compound & symmetry & system & functional & remark & result \\
\hline
fivefold site of ScF₃(100) & - & ligand transfer F* + Sn(acac)2 → acac* + SnF(acac), which hands acac to a top Sc atom (originally bonded to 5 F), periodic surface cell, 1.62 nm² in area & RPBE//r2SCAN+rVV10 & not checked against measurements & reaction energy from the separated reactants to the adsorbed products, before desorption 0.00 eV; reaction energy from the separated reactants to the separated products, in the surface's lowest form found -0.72 eV \\
MoSi₂ & I4/mmm & one P atom captured by the Si monovacancy, P coordination: 5 Mo + 9 Si & DFT (r2SCAN) & not checked against measurements & binding energy of interstitial phosphorus to the vacancy excluding ZPE (positive for attraction) 7.79 eV; ZPE-corrected binding energy of interstitial phosphorus to the vacancy (positive for attraction) 7.81 eV \\